First-principles data

Formula  Case  Method  Remark  Result
(101) surface of α-cristobalite SiO₂ with a single-silanol density of 4.9 nm⁻²  etch step (*O)SnF3 + HCl(g) → *OH + SnClF3(g) (HCl breaking the last Sn-O back bond; once the site has reacted with 2 HF; Sn in place of the reacting Si atom; the site also has a dative bond to *OH), 1.63 nm² cell  HSE06-D3(BJ)//r²SCAN+rVV10 with a ωB97M-V cluster correction  not checked against measurements  binding energy of the reactant to the surface (negative if bound) -0.37 eV; net energy change from isolated reactants to isolated products 0.74 eV
Si(100)-(2×1), with one Cl on each dimer atom  etch step (*Ge)SiCl3 + Cl(g) → *Ge• + SiCl4(g) (Cl• breaking the last Si-Ge back bond, from the Si side; once the site has reacted with 2 Cl2; Ge in place of two of the site's Si neighbours), 1.18 nm² cell  rev-vdW-DF2//r²SCAN+rVV10  not checked against measurements; includes the strain of a crowded layer; without the halogen atom's spin-orbit coupling  initial-state adsorption energy E_ads (negative values indicate binding) -0.47 eV; energy of reaction between the separated reactants and the separated products -4.29 eV; energy of reaction from the isolated reactants to the adsorbed products, without desorption -4.60 eV